{"formula": "O vacancy near the interface of SiO2 on polar GaN surfaces", "case": "1.2 Å into amorphous SiO2 from interface 1 (Ga face, (0001), of GaN)", "xc": "TASK", "remark": "one site in one model; the same calculation in HSE06 missed its lab check", "trap energy ET − EV for the +2/0 transition, with respect to the GaN valence band [eV]": 1.72}
{"formula": "Si on Ga's site with added H near the interface of Si3N4 on the polar faces of GaN", "case": "in the GaN, 0.8 Å away from interface 1 with Si3N4, gallium face (0001)", "xc": "HISS", "remark": "one site in one model; its depth differs with its charge; the same calculation in HSE06 missed its lab check", "trap energy ET − EV for the +2/0 transition, with respect to the GaN valence band [eV]": 3.16}
{"formula": "substitutional C on the Ga site near the interface of Al2O3 on GaN(0001)", "case": "in the GaN, 3.3 Å away from interface 1 with Al2O3, gallium face (0001)", "xc": "TASK", "remark": "one site in one model; includes a wider rearrangement of the stack; involves a charge at which the stack's own anions bond to each other; an unsure charge correction; the same calculation in HSE06 missed its lab check", "trap energy ET − EV for the +4/+3 transition, with respect to the GaN valence band [eV]": 0.12, "trap energy ET − EV for the +3/+1 transition, with respect to the GaN valence band [eV]": 0.65}